Calculated properties

Formula & System & Method & Remark & Ga-69 isotropic HFCC [MHz] & ⁶⁹Ga principal HFCC (smallest in magnitude) [MHz] & ⁶⁹Ga hyperfine tensor eigenvalue of second-largest magnitude [MHz] & Principal value of A(⁶⁹Ga) with the largest magnitude [MHz] \\
\hline
amorphous In-Ga-Zn oxide (In:Ga:Zn = 1:3:6) & Ga atom (neighbours O at 1.78, 1.82 and 1.84 Å; nearest metal Ga at 2.62 Å; 5.09 Å from the defect) at an O vacancy (charge +1; the missing O was bonded to 1 Ga and 3 Zn; nearest metals Zn at 2.1 Å, Zn at 2.2 Å, Zn at 2.5 Å, Ga at 2.5 Å and Ga at 3.1 Å) & r2SCAN meta-GGA & not checked against measurements; a learned potential made the glass; this method's Ga and In couplings were 30 to 70% too small in two measured radicals; the isotropic part lacks core polarization; this form is never the stable one in HSE06 & 655 & 590 & 595 & 780 \\
underdense amorphous InGaZnO₄ of density 5.24 g/cm³ & Ga atom (neighbours O at 1.82, 1.86 and 1.94 Å; nearest metal Zn at 2.83 Å; 1.87 Å from the defect) with the most spin in its sphere at an O vacancy (charge +1; the missing O was bonded to 1 Ga and 2 Zn; nearest metals Ga at 1.9 Å, Zn at 2.3 Å, Zn at 2.3 Å, Zn at 3.1 Å and In at 3.7 Å) & HSE06 on r2SCAN geometries & not checked against measurements; a learned potential made the glass; this method's Ga and In couplings were 30 to 70% too small in two measured radicals; the isotropic part lacks core polarization; this form is never the stable one in HSE06 & 2855 & 2779 & 2781 & 3005 \\
non-crystalline In-Ga oxide of metal composition In:Ga = 1:5 & Ga atom (neighbours O at 1.83, 1.83 and 1.85 Å; nearest metal Ga at 2.84 Å; 1.91 Å from the defect) with the most spin in its sphere at an O vacancy (charge +1; the missing O was bonded to 4 Ga; nearest metals Ga at 1.9 Å, Ga at 2.2 Å, Ga at 2.3 Å, Ga at 2.4 Å and Ga at 3.5 Å) & HSE06 on r2SCAN geometries & not checked against measurements; a learned potential made the glass; it may ionize in a larger cell; this method's Ga and In couplings were 30 to 70% too small in two measured radicals; the isotropic part lacks core polarization; this form is never the stable one in HSE06 & 1976 & 1912 & 1913 & 2103 \\
amorphous-phase Ga₂O₃ & Ga atom (neighbours O at 1.84, 1.87, 1.90, 2.00 and 2.10 Å; nearest metal Ga at 2.91 Å; 1.99 Å from the defect) at an O vacancy (charge +1; the missing O was bonded to 3 Ga; nearest metals Ga at 1.7 Å, Ga at 2.0 Å, Ga at 2.3 Å, Ga at 3.1 Å and Ga at 3.2 Å) & r2SCAN meta-GGA & not checked against measurements; a learned potential made the glass; this method's Ga and In couplings were 30 to 70% too small in two measured radicals; the isotropic part lacks core polarization; this form is never the stable one in HSE06 & 83.0 & 72.0 & 74.0 & 102 \\
amorphous Ga-Zn oxide (Ga:Zn = 5:1) & Ga atom (neighbours O at 1.80, 1.83, 1.88 and 1.90 Å; nearest metal Ga at 3.06 Å; 4.47 Å from the defect) at an O vacancy (charge +1; the missing O was bonded to 3 Ga; nearest metals Ga at 1.7 Å, Ga at 1.7 Å, Ga at 1.9 Å, Ga at 3.2 Å and Zn at 3.3 Å) & LAK on r2SCAN geometries & not checked against measurements; a learned potential made the glass; the isotropic part lacks core polarization; this form is never the stable one in HSE06 & 175 & 167 & 168 & 191 \\
non-crystalline Ga-Zn oxide of metal composition Ga:Zn = 1:1 & Ga atom (neighbours O at 1.84, 1.85, 1.87 and 1.89 Å; nearest metal Ga at 3.02 Å; 4.6 Å from the defect) at an O vacancy (charge +1; the missing O was bonded to 1 Ga and 2 Zn; nearest metals Ga at 1.6 Å, Zn at 1.9 Å, Zn at 1.9 Å, Zn at 3.4 Å and Zn at 3.5 Å) & HSE06 on r2SCAN geometries & not checked against measurements; a learned potential made the glass; this method's Ga and In couplings were 30 to 70% too small in two measured radicals; the isotropic part lacks core polarization; this form is never the stable one in HSE06 & 70.0 & 67.6 & 67.9 & 74.6 \\
non-crystalline Ga-Zn oxide of metal composition Ga:Zn = 2:1 & Ga atom (neighbours O at 1.82, 1.84, 1.88 and 1.89 Å; nearest metal Zn at 3.06 Å; 4.66 Å from the defect) at an O vacancy (charge +1; the missing O was bonded to 2 Ga and 2 Zn; nearest metals Ga at 1.8 Å, Ga at 2.0 Å, Zn at 2.5 Å, Zn at 2.5 Å and Zn at 2.8 Å) & LAK on r2SCAN geometries & not checked against measurements; a learned potential made the glass; the isotropic part lacks core polarization; this form is never the stable one in HSE06 & 28.4 & 27.5 & 27.6 & 30.2 \\